At the r2SCAN+U level, monoclinic CoInF<sub>5</sub> [C2/c] shows an isochoric specific heat at 298 K of 0.555 J/(g K).
According to r2SCAN+rVV10, monoclinic Sr<sub>3</sub>AsP [P2<sub>1</sub>/c] has an isochoric specific heat at 298 K of 0.325 J/(g K).
At the r2SCAN level, monoclinic GaAlS<sub>3</sub> [Cc] shows an isochoric specific heat at 298 K of 0.556 J/(g K).
According to r2SCAN+rVV10, AgInTeSe [I212121] has an isochoric specific heat at 298 K of 0.225 J/(g K).
At the r2SCAN level, orthorhombic B<sub>2</sub>SO<sub>6</sub> [Ibam] shows an isochoric specific heat at 298 K of 0.800 J/(g K).
According to r2SCAN+rVV10, MgHgZn2Se4 [I-42m] has an isochoric specific heat at 298 K of 0.281 J/(g K).
According to r2SCAN, M'-type yttrium tantalate has an isochoric specific heat at 298 K of 0.339 J/(g K).
According to r2SCAN+U, monoclinic potassium chromium trifluoride has an isochoric specific heat at 298 K of 0.751 J/(g K).
According to r2SCAN+rVV10, Cs6CaS4 [P63mc] has an isochoric specific heat at 298 K of 0.276 J/(g K).
According to r2SCAN, rhombohedral Zn<sub>2</sub>Ga<sub>2</sub>O<sub>5</sub> [R3m] has an isochoric specific heat at 298 K of 0.493 J/(g K).
At the r2SCAN+rVV10 level, Rb2YBiSe4 [P2/m] shows an isochoric specific heat at 298 K of 0.248 J/(g K).
According to r2SCAN, herbertsmithite (Cu<sub>3</sub>Zn(OH)<sub>6</sub>Cl<sub>2</sub>) has an isochoric specific heat at 298 K of 0.655 J/(g K).
At the r2SCAN+rVV10 level, MgGa2SnAs4 [I-42m] shows an isochoric specific heat at 298 K of 0.319 J/(g K).
According to r2SCAN, tetragonal Na<sub>5</sub>Gd<sub>4</sub>Si<sub>4</sub>O<sub>16</sub>F [I-4] has an isochoric specific heat at 298 K of 0.493 J/(g K).
According to r2SCAN, layered LiRhO<sub>2</sub> has an isochoric specific heat at 298 K of 0.541 J/(g K).
According to r2SCAN, orthorhombic Sc<sub>2</sub>TiO<sub>5</sub> [Pnma] has an isochoric specific heat at 298 K of 0.690 J/(g K).
At the r2SCAN+U+rVV10 level, tetragonal Cs<sub>2</sub>CuMnCl<sub>6</sub> [P4/nmm] shows an isochoric specific heat at 298 K of 0.401 J/(g K).
At the r2SCAN level, orthorhombic Zn<sub>4</sub>MnSe<sub>4</sub>S [Imm2] shows an isochoric specific heat at 298 K of 0.353 J/(g K).
According to r2SCAN, cubic Cd<sub>2</sub>Ru<sub>2</sub>O<sub>7</sub> [Fd-3m] has an isochoric specific heat at 298 K of 0.403 J/(g K).
According to r2SCAN+U+rVV10, orthorhombic TlMo<sub>2</sub>O<sub>2</sub>Cl<sub>7</sub> [Pmmn] has an isochoric specific heat at 298 K of 0.393 J/(g K).
At the r2SCAN level, La3Ga5SiO14 [P3] shows an isochoric specific heat at 298 K of 0.425 J/(g K).
At the r2SCAN+U level, orthorhombic CoFeO(PO<sub>4</sub>) [Pnma] shows an isochoric specific heat at 298 K of 0.610 J/(g K).
At the r2SCAN level, tetragonal LiMnAs [P4/nmm] shows an isochoric specific heat at 298 K of 0.497 J/(g K).
At the r2SCAN+rVV10 level, trigonal PtP<sub>2</sub>O<sub>6</sub>F<sub>2</sub> [P-3] shows an isochoric specific heat at 298 K of 0.449 J/(g K).